First-principles data

At the PBE0-D3(BJ) level, the gas-phase reaction SiH3(CH2Ph) → SiH3 + CH2Ph shows an initial-state Si-C bond length for the ligand that is lost of 1.885 Å, a cumulative Wiberg-Mayer bond order of the leaving ligand to the remaining fragment of 0.90, a relaxed force constant of the cleaved bond, before cleavage of 268 N/m, a QTAIM charge of the leaving ligand in the reactant of -0.68 e and a D_e to unrelaxed fragments of 369 kJ/mol. According to PBEsol on HSE06 geometries, the complex formed by an O-on-N substitution and a vacancy on the N sublattice in aluminum nitride (AlN) (charge +1, spin 1/2, about Cs symmetry, nucleus: Al with 2 N at 1.88 Å and 1 O at 1.99 Å, with the most spin) has an aluminum-27 nuclear quadrupole coupling eQV_zz/h of 14.5 MHz and a local spin population from Voronoi analysis of 0.217 electrons. According to optB88-vdW//rev-vdW-DF2, the reaction Al(CH3)3* + RuCl2(CO)3* → Al(CH3)3Cl* + RuCl(CO)3* on Ru(0001) (remark: the same calculation in rev-vdW-DF2 missed its lab check; only an estimate, as no saddle converged; further bonds break past the saddle) has an activation energy E_a (reference: reactants adsorbed separately) of 0.48 eV. At the DFT (r2SCAN) level, the Cl–vacancy complex in cubic platinum (Pt) (space group Fm-3m, #225) (Cl next to 9 Pt) (remark: run without spin, though r2SCAN would give the crystal moments) shows a Cl Bader charge of -0.24 e and a V_Bader(Cl) of 13.8 Å³. At the ωB97M-V//ωB97X-D3(BJ) level, the dissociation of an isolated WI₃ molecule into WI₂ and I⁻ upon capture of a free electron (remark: not checked against measurements) shows a thermochemical onset at 0 K of 0.02 eV. At the r2SCAN-D4//ωB97X-D3(BJ) level, the gas-phase protolysis CuCl + CH3CH(CH3)OH → Cu(CH3CH(CH3)O) + HCl (remark: the same calculation in ωB97M-V missed its lab check on transition metals' reaction enthalpies) shows a H(products) − H(reactants) at 298 K of 103.4 kJ/mol. At the DFT-PBEsol level, Cl on S's site next to N on S's site in 2H-WS2 (space group P63/mmc) (2H polytype, at the measured lattice, charge 0, C3v symmetry, local vibrational mode: the 2nd highest of 3) shows a mode frequency (harmonic) of 573 cm^-1. According to rev-vdW-DF2, the splitting of surface-bound BBr into adsorbed boron and bromine atoms on W(110) (remark: this method missed its lab check) has a forward barrier E_a,fwd, referenced to the adsorbed reactant of 0.20 eV.